Simulation summary

HSE06-D3(BJ)//r²SCAN+rVV10 predicts that the reaction Ga-O-H* + SiMe3(NMe2) → Ga-O-SiMe3* + HNMe2 (next cycle's ligand exchange; following O-H* + GaMe3 → O-GaMe2* + CH4 and then O-GaMe2* + H2O → O-GaMe(OH)* + CH4 and then O-GaMe(OH)* + H2O → O-Ga(OH)2* + CH4; the grafted Ga is bonded to one O and one OH of the surface) on OH-terminated α-cristobalite SiO$_{2}$(101) with 4.9 OH nm⁻² as single silanols (simulation cell of area 1.63 nm²) (remark: not checked against measurements; includes a rearrangement of the surface; the starting surface has a lower form) has a reactant adsorption energy (negative if bound) of -1.43 eV.